Calculated properties

Within r²SCAN+rVV10, NaSiO2(OH) (P1) is found to have an enthalpy of formation of -2.32 eV atom⁻¹.

RbSr2I4Br (I4/mcm, no. 140) was studied in r²SCAN+rVV10, where its enthalpy of formation equals -1.98 eV atom⁻¹.

Within PBE, CrOs (P-3m1, no. 164) (NM calculation) is found to have an enthalpy of formation of 0.19 eV atom⁻¹.

Within r²SCAN+D4, SbH2SCl3 (P21/m, no. 11) is found to have an enthalpy of formation of -0.69 eV atom⁻¹.